Computed values

* gaseous NO⁺, singlet, cation of: nitric oxide: ωB97X-D3(BJ) Hirshfeld atomic charge of N 0.58 e, Hirshfeld atomic charge of O 0.42 e
* Ti-doped tetragonal Hf0.5Zr0.5O2 (P42/nmc) with 6.25% of the cation sites substituted, stress-free, Hf15Zr15Ti2O64 SQS supercell, one configuration: PBEsol (remark: not checked against measurements) short lattice constant of the pseudocubic cell 5.050 angstrom, median of the three pseudocubic lattice parameters 5.052 angstrom, longest cell edge in the pseudocubic setting 5.186 angstrom
* Ga2O3 in C2/m, β-gallia-type structure, axes b < c < a, β = 104°, in tension along [10-1], other stresses relaxed: PBEsol true stress at 1% elongation 1.83 GPa, true stress at 2.5% elongation 4.56 GPa, true stress at 5% elongation 8.73 GPa, true stress at 7.5% elongation 12.3 GPa, true stress at 8.8% elongation 13.5 GPa
* structurally distorted (100)-oriented cubic TaN with a bare surface, surface Ta atom (bonded to 5 N, and to O of the adsorbate; 0.6 Å below the adsorbate-free surface's top heavy atom; one of 2 alike) beside reacted HCOOH (split into CHO2 (on Ta) and H (on N)), surface coverage 0.65 nm⁻²: PBEsol ΔSCF on r²SCAN+rVV10 geometries (remark: its lab check passed, but had no case like this; the thin slab distorts; the surface is metastable, as it has a lower form; the slab is probably too thin, so it may be 0.4 eV off; other products may be lower) Ta 4f7/2 binding energy shift relative to the substrate peak -0.03 eV
* CH3CH2SH on pristine NiAl(110), molecular adsorbate, areal density 1.08 nm⁻²: r²SCAN+rVV10 Bader charge on the adsorbate (net, positive for electron loss) 0.05 e, work function change upon adsorption -1.08 eV
* V_O defect in amorphous In-Ga-Zn oxide, In/Ga/Zn = 1/3/6, 154-atom model no. 4: HISS + transition-state theory with r²SCAN prefactors (remark: a learned potential made the glass; not checked against measurements; corrected for the glass's own relaxation) activation energy E_a for diffusion of the defect with charge +2 between 100 and 400 °C 1.46 eV, lg(D_0 / cm² s⁻¹), charge state +2, Arrhenius fit over 100–400 °C -0.3
* aqueous [MoO3(C3H4O3)]²⁻, distorted trigonal bipyramidal, singlet, ligand bound by 1 alcohol O and 1 carboxyl O; ligand, in any protonation state: L-lactate: B3LYP-D4/C-PCM with no outer waters ZPE 212.3 kJ/mol, coordination number of the Mo center 5
* amorphous In-Ga-Zn-O (In:Ga:Zn = 4:2:3), O atom (bonded to 2 In and 2 Zn; 2.78 Å from the defect) at an O vacancy holding one H (charge +1; as H on metal; the missing O was bonded to 3 In and 1 Zn; nearest metals In at 2.1 Å, In at 2.3 Å, Zn at 2.3 Å, In at 2.4 Å and Zn at 3.2 Å): HSE06 on r²SCAN geometries (remark: such values missed their lab check; a learned potential made the glass) ¹⁷O QCC (C_Q) 2.56 MHz